Computed values

With PBEsol, we obtain for the Σ3 (111)[1-10] symmetric tilt grain boundary in fluorite CoSi2 (extension normal to the interface at 0 K, in-plane cell vectors frozen, 30-site bicrystal, minimum width 3.8 Å, interfaces 15 Å apart, 450 eV kinetic energy cutoff, strain relative to the solute-free bicrystal length, tensile stress positive) (remark: a lower structure of the boundary may exist; the cell has a further fault beside this boundary) a normal component of stress at 0% extension of -0.4 GPa, a normal component of stress at 3% extension of 9.1 GPa, a normal component of stress at 6% extension of 16.9 GPa, a normal component of stress at 9% extension of 22.8 GPa, a normal component of stress at 12% extension of 26.4 GPa and a normal component of stress at 15% extension of 28.9 GPa.
With PBEsol, we obtain for Ti segregated to a substitutional site at the Σ5 (210)[001] STGB in fcc Cu (one titanium atom for every 0.14 nm² of grain boundary, elongated normal to it at 0 K with transverse dimensions constrained, 30-site bicrystal of least width 3.6 Å, boundaries separated by 12 Å, strain based on the clean bicrystal's length, positive values tensile) (remark: not fully relaxed) a normal component of stress at 21% extension of 12.9 GPa.
With RPBE, we obtain for Pb substituting for Al at the Σ9 (221)[1-10] symmetric tilt grain boundary in fcc Al (one Pb atom per 0.48 nm² of boundary, pulled along its normal at 0 K with the lateral lattice held, 80-site bicrystal 5.6 Å across at its narrowest with boundaries 14 Å apart, strain counted from the clean bicrystal's length, tension positive) (remark: not fully relaxed) a normal component of stress at 15.75% extension of 4.2 GPa and a normal component of stress at 18% extension of 4.1 GPa.
With RPBE, we obtain for a perfect crystal of hcp Ru ((10-13) planes pulled apart along their normal at 0 K, in-plane lattice constrained, no shear, smallest repeat cell with slip ruled out, positive for tension) a normal component of stress at 0% extension of -0.1 GPa, a normal component of stress at 3% extension of 14.9 GPa, a normal component of stress at 6% extension of 26.0 GPa, a normal component of stress at 9% extension of 33.4 GPa, a normal component of stress at 12% extension of 35.4 GPa and a normal component of stress at 12.75% extension of 34.9 GPa.
Calculations on Th on Ir sites at the Σ9 (221)[1-10] STGB in fcc Ir (one thorium atom for every 0.45 nm² of grain boundary, elongated normal to it at 0 K with transverse dimensions constrained, 76-site bicrystal of least width 5.4 Å, boundaries separated by 13 Å, strain based on the clean bicrystal's length, positive values tensile) with PBEsol (remark: not fully relaxed; a rearranged structure's, as it has already given way in part) yield a normal component of stress at 18% extension of 15.8 GPa and a normal component of stress at 21% extension of 15.3 GPa.
Calculations on the Σ11 (113)[1-10] symmetric tilt grain boundary in fluorite NiSi2 (extension normal to the interface at 0 K, in-plane cell vectors frozen, 42-site bicrystal, minimum width 3.8 Å, interfaces 12 Å apart, 450 eV kinetic energy cutoff, strain relative to the solute-free bicrystal length, tensile stress positive) with RPBE (remark: not fully relaxed; a rearranged structure's, as it has already given way in part) yield a normal component of stress at 15% extension of 10.2 GPa.
Calculations on perfect body-centred cubic Mo ((110) planes pulled apart along their normal at 0 K, in-plane lattice constrained, no shear, smallest repeat cell with slip ruled out, positive for tension) with PBEsol yield a normal component of stress at 18% extension of 42.4 GPa, a normal component of stress at 21% extension of 44.8 GPa, a normal component of stress at 24% extension of 46.1 GPa, a normal component of stress at 27% extension of 46.7 GPa, a normal component of stress at 28.5% extension of 46.7 GPa and a normal component of stress at 29.25% extension of 46.7 GPa.